formula; space group; system; method; calculated band gap [eV]
Bi4 Hf3 Ti1; No. 59; freestanding sheet, 1 layer; HSE06+D3(BJ); 0.0